monoclinic (P21/c) ZrO2 with Ce on 6.25% of the cation sites, clamped to the polar phase's (001) plane at +1% biaxial strain, in its own lowest orientation, one quasi-random Zr30Ce2O64 cell | r2SCAN+rVV10 | effective coordination number (ECN) of Ce: 6.7 | mean bond length around Ce: 2.261 Å | effective coordination number (ECN) of Zr: 6.7 | mean bond length around Zr: 2.153 Å | effective coordination number (ECN) of O: 3.4 | mean bond length around O: 2.158 Å
polar o-HfO2 with 12.5% of the cations replaced by Ce, (111)-oriented film at +2% biaxial strain, single Hf28Ce4O64 special quasirandom structure | r2SCAN+rVV10 | effective coordination number (ECN) of Ce: 6.7 | mean bond length around Ce: 2.280 Å | effective coordination number (ECN) of Hf: 6.6 | mean bond length around Hf: 2.144 Å | effective coordination number (ECN) of O: 3.3 | mean bond length around O: 2.156 Å
polar o-HfO2 with 6.25% of the cations replaced by Ce, ε_xx = ε_yy = -1% referred to the polar phase's (111) plane, this phase's own lowest-energy orientation, one SQS realization, Hf30Ce2O64 | r2SCAN+rVV10 | effective coordination number (ECN) of Ce: 6.7 | mean bond length around Ce: 2.255 Å | effective coordination number (ECN) of Hf: 6.8 | mean bond length around Hf: 2.128 Å | effective coordination number (ECN) of O: 3.4 | mean bond length around O: 2.132 Å